Computed values

ωB97M-V//ωB97X-D3(BJ) gives the gas-phase dissociative electron attachment e⁻ + WF5(OiPr) → WF4(OiPr) + F⁻ (remark: not checked against measurements) a thermodynamic threshold energy at 0 K of 1.52 eV.